isolated slab with 2 metal-atom layers built from bulk P21/c HfO2 in the (111) orientation, with 4 H2O taken up on each face per 49 Å² cell; r2SCAN on r2SCAN+rVV10 geometries (remark: not checked against measurements); E_form from bulk monoclinic P21/c and free molecular H2O at 0 K: -145.6 meV per cation
a free-standing (010) film of 4 cation layers cut from polar orthorhombic (Pca21) Hf0.5Zr0.5O2, polar axis c, Hf and Zr in alternate planes, with 2 H2O taken up on each face per 27 Å² cell; LDA on r2SCAN+rVV10 geometries (remark: not checked against measurements); E_form from bulk monoclinic P21/c and free molecular H2O at 0 K: -131.8 meV per cation; energy of the parent bulk crystal relative to the bulk monoclinic (P21/c) phase: 43.3 meV per cation
isolated slab with 6 metal-atom layers built from bulk P21/c ZrO2 in the (001) orientation, with 1 H2O taken up on each face per 27 Å² cell; HSE06 on r2SCAN+rVV10 geometries (remark: not checked against measurements); E_form from bulk monoclinic P21/c and free molecular H2O at 0 K: 112.5 meV per cation